DFT results

PBEsol gives Ca2MgO3 (P-3m1) a calculated energy gap of 4.0 eV.
r²SCAN gives a neutral Pt-on-Ir antisite (site 3 of 3) in Mo2Ir5Pt (Amm2) (32-atom cell) an average outward movement of the atoms coordinating the defect site of 0.018 angstrom and a maximum host-atom displacement of 0.026 angstrom.
r2SCAN+rVV10 gives a neutral O interstitial in Ba3Ti2MnO9 (P-3m1, trigonal) (45-site supercell) a calculated maximum bandgap in the neighbourhood of the Fermi energy of 1.790 eV and a calculated E_LUMO − E_HOMO of 1.790 eV.
BEEF-vdW gives Hf3Ti5Co4Au4 (Cm, monoclinic) an average DOS within approximately ±0.4 eV of the Fermi level of 0.833 states/eV per atom.
PBEsol predicts that the (110) surface of Rh5InAl4 (P4/mmm) (8.4 Å film) has an average DOS within approximately ±0.2 eV of the Fermi level of 0.461 states/eV per atom.
PBEsol gives TiFe2Ga (Fm-3m) a net magnetic moment μ of 0.2 μB per atom.
r2SCAN+SOC predicts that a neutral In-on-Au antisite defect (next to 4 Ag and 4 In) in Au3Ag2In4 (P3m1, trigonal) (36-atom cell, μ_i = μ_i(pure element)) (remark: doubtful: it includes the strain energy of another functional's geometry) has a defect formation energy of 0.5 eV.
r2SCAN+D3(BJ)-ATM gives the (11-20) surface of MgLaSc2Pd4 (R-3m) (9.1 Å film) (remark: doubtful: it includes the strain energy of another functional's geometry) a surface energy γ of 1.4 J m⁻².
r²SCAN predicts that the (11-20) facet of Sc3C (R-3m, rhombohedral) (4.9 Å slab) has a mean nearest-neighbor separation of 2.372 angstrom, a film thickness measured between the outermost atomic centers of 3.063 angstrom and a smallest interatomic separation of 2.127 angstrom.
PBEsol+DMFT gives NiAsO4 (I41md, tetragonal) a long-time d-shell moment in the paramagnet (maximum over sites) of 0.844 μB, a largest unscreened (instantaneous) d-shell local moment of 1.410 μB and a quasiparticle mass renormalisation of 3.369.
PET-OMat-S (machine-learned potential) predicts that MgAu2ZnAl (P3m1, trigonal) has a bulk modulus B_0 of 85 GPa.
HSE06 predicts that a neutral Cu interstitial in Ca2Pt7CuP3 (I-4m2, tetragonal) (26-atom cell, μ_i = μ_i(pure element)) (remark: doubtful: it includes the strain energy of another functional's geometry) has a defect formation energy of 0.5 eV.